crystal; symmetry; functional; enthalpy of formation [eV per atom]
ordered In₀.₂Ga₀.₆Al₀.₂As; R3m; r2SCAN+D3(BJ); -0.44